First-principles data

Task: estimate the MN15 result for Na₂HgSe₂ in I4/mmm (biaxially strained by +1.6% in the (001) plane, cell otherwise fixed).
Answer: theoretical band gap 3.24 eV

Q: What does HISS give for K₄AuI₂Cl in P2/m?
A: The theoretical band gap is 3.81 eV.